DFT results

reaction RuOF4(g) + 3 HCOOH(g) → Ru(s) + 3 CO2(g) + H2O(g) + 4 HF(g) by ωB97M(2) with measured sublimation enthalpies (remark: the same calculation in ωB97M-V missed its lab check) => 298 K reaction enthalpy -6.15 eV
reaction MoO2I2(g) + H2O(g) → Mo(s) + 3/2 O2(g) + 2 HI(g) by ωB97M-V with measured sublimation enthalpies (remark: this method missed its lab check) => 298 K reaction enthalpy 6.19 eV
reaction RhCp(CO)2(g) → Rh(s) + 5/2 C2H2(g) + 2 CO(g) by ωB97M(2) with measured sublimation enthalpies (remark: the same calculation in ωB97M-V missed its lab check) => 298 K reaction enthalpy 5.70 eV
the reaction [Al(N(CH3)2)3]2(g) + 1/2 [RhCl3]2(g) → RhAl(s) + AlCl3(g) + 6 CH3NCH2(g) + 3 H2(g) by ωB97M-V with measured sublimation enthalpies and rev-vdW-DF2's formation energy of the solid (remark: this method missed its lab check) => 298 K reaction enthalpy 2.75 eV
reaction Ir(CH2CHCH2)3(g) + 9 (CH3)2NNH2(g) → Ir(s) + 9 CH3NCH2(g) + 9 HCN(g) + 33/2 H2(g) by ωB97M-V with measured sublimation enthalpies (remark: this method missed its lab check) => 298 K reaction enthalpy 11.36 eV
reaction Ni(Me-amd)2(g) → Ni(s) + HMe-amd(g) + CH3NC(CH3)NCH2(g), HMe-amd: N,N'-dimethylacetamidine, Me-amd: N,N'-dimethylacetamidinate by ωB97M-V with measured sublimation enthalpies (remark: this method missed its lab check) => 298 K reaction enthalpy -0.11 eV
reaction Mo((CH3)3CN)2(N(CH3)2)2(g) + Si2H6(g) → MoSi2(s) + 2 CH3C(CH2)CH3(g) + 2 CH3NCH2(g) + 5 H2(g) + N2(g) by ωB97M(2) with measured sublimation enthalpies and rev-vdW-DF2's formation energy of the solid (remark: the same calculation in ωB97M-V missed its lab check) => 298 K reaction enthalpy 0.61 eV
reaction Ru(C6H6)(chd)(g) + 3 [Al(N(CH3)2)3]2(g) → RuAl6(s) + chd(g) + C6H6(g) + 17/2 HN(CH3)2(g) + 19/2 CH3NCH2(g) + 1/2 H2(g), chd: 1,3-cyclohexadiene by ωB97M-V with measured sublimation enthalpies and rev-vdW-DF2's formation energy of the solid (remark: this method missed its lab check) => 298 K reaction enthalpy 19.34 eV
reaction 31 Ni(CH2CHCH2)Cp(g) + 12 SiCl4(g) + 55 H2(g) → Ni31Si12(s) + 31 CpH(g) + 31 CH3CHCH2(g) + 48 HCl(g) by ωB97M(2) with measured sublimation enthalpies and rev-vdW-DF2's formation energy of the solid (remark: the same calculation in ωB97M-V missed its lab check) => 298 K reaction enthalpy 27.95 eV
gas-to-solid reaction forming one NiSi2(s) from Ni(PF3)4(g) and 2 SiH2Cl2(g), with 4 PF3(g) and 4 HCl(g) as by-products by ωB97M-V with measured sublimation enthalpies and rev-vdW-DF2's formation energy of the solid (remark: this method missed its lab check) => 298 K reaction enthalpy 2.86 eV
reaction 2 Co(acac)2(g) + 1/2 Si2Cl6(g) + 31/2 H2(g) → Co2Si(s) + 10 C2H4(g) + 3 HCl(g) + 8 H2O(g), acac: acetylacetonate by ωB97M-V with measured sublimation enthalpies and rev-vdW-DF2's formation energy of the solid (remark: this method missed its lab check) => 298 K reaction enthalpy 1.83 eV
balanced reaction 2 Ru(CO)5 + 6 SiH2I2 → Ru2Si3 + 3 SiI4 + 10 CO + 6 H2 (solid Ru2Si3, all other species gaseous) by ωB97M-V with measured sublimation enthalpies and rev-vdW-DF2's formation energy of the solid (remark: this method missed its lab check) => 298 K reaction enthalpy -0.46 eV
reaction 7 Al(CH3CH(CH2)CH3)3(g) + Ti(CH3)2Cp2(g) → Al3Ti(s) + 2 Al(CH3CH(CH2)CH3)2(CH3)(g) + 2 AlCp(g) + 17 CH3C(CH2)CH3(g) + 17/2 H2(g) by ωB97M(2) with measured sublimation enthalpies and rev-vdW-DF2's formation energy of the solid (remark: the same calculation in ωB97M-V missed its lab check) => 298 K reaction enthalpy 13.01 eV
reaction Ir(EtCp)(cod)(g) + 3/2 Al(CH3)2Cl(g) → IrAl(s) + 1/2 AlCl3(g) + cyclo[C(CCH2)CHCHCHCH](g) + 4 C2H4(g) + 1/4 C2H2(g) + 5/2 CH3(g), cod: 1,5-cyclooctadiene by ωB97M(2) with measured sublimation enthalpies and rev-vdW-DF2's formation energy of the solid (remark: the same calculation in ωB97M-V missed its lab check) => 298 K reaction enthalpy 8.85 eV
reaction 5 Al(C2H5)3(g) + TaI5(g) → Ta(s) + 5 Al(C2H5)2I(g) + 5/2 C2H4(g) + 5/2 C2H6(g) by CCSD(T) with measured sublimation enthalpies => 298 K reaction enthalpy -2.50 eV
reaction 2 TaCl5(g) + 11 Al(CH3)3(g) → Ta2Al(s) + 10 Al(CH3)2Cl(g) + 13 CH3(g) by ωB97M-V with measured sublimation enthalpies and rev-vdW-DF2's formation energy of the solid (remark: this method missed its lab check) => 298 K reaction enthalpy 16.31 eV
reaction 3 Ir(C2H4)2Cp(g) + 5 SiH4(g) → Ir3Si5(s) + 3 CpH(g) + 6 C2H4(g) + 17/2 H2(g) by CCSD(T) with measured sublimation enthalpies and rev-vdW-DF2's formation energy of the solid => 298 K reaction enthalpy -5.44 eV
reaction Ru(chd)(CO)3(g) + SiHCl3(g) → RuSi(s) + C6H6(g) + 3 CO(g) + 3 HCl(g), chd: 1,3-cyclohexadiene by CCSD(T) with measured sublimation enthalpies and rev-vdW-DF2's formation energy of the solid => 298 K reaction enthalpy 2.49 eV
the reaction W(C6H6)2(g) + 2 SiH3N(CH3)2(g) → WSi2(s) + 2 CH3NCH2(g) + 6 C2H2(g) + 4 H2(g) by ωB97M(2) with measured sublimation enthalpies and rev-vdW-DF2's formation energy of the solid (remark: the same calculation in ωB97M-V missed its lab check) => 298 K reaction enthalpy 12.67 eV
reaction NbF5(g) + 9/2 SiH3N(CH3)2(g) → NbSi2(s) + 9/2 CH3NCH2(g) + 5/2 SiF2(g) + 9 H2(g) by ωB97M-V with measured sublimation enthalpies and rev-vdW-DF2's formation energy of the solid (remark: this method missed its lab check) => 298 K reaction enthalpy 5.28 eV
reaction Co(acac)2(g) + 2 SiH4(g) → CoSi2(s) + 2 CH3CCH(g) + C2H4(g) + 2 CO(g) + 3 H2(g) + 2 H2O(g), acac: acetylacetonate by ωB97M-V with measured sublimation enthalpies and rev-vdW-DF2's formation energy of the solid (remark: this method missed its lab check) => 298 K reaction enthalpy 3.39 eV
reaction Ta((CH3)3CN)(N(CH3)2)3(g) + 2 SiH2I2(g) → TaSi2(s) + CH3C(CH2)CH3(g) + 2 CH3NCH2(g) + 2 HCN(g) + 7/2 H2(g) + 4 HI(g) by ωB97M(2) with measured sublimation enthalpies and rev-vdW-DF2's formation energy of the solid (remark: the same calculation in ωB97M-V missed its lab check) => 298 K reaction enthalpy 8.16 eV
reaction Ni(PF3)4(g) + SiCl4(g) + 2 H2(g) → NiSi(s) + 4 PF3(g) + 4 HCl(g) by ωB97M(2) with measured sublimation enthalpies and rev-vdW-DF2's formation energy of the solid (remark: the same calculation in ωB97M-V missed its lab check) => 298 K reaction enthalpy 5.67 eV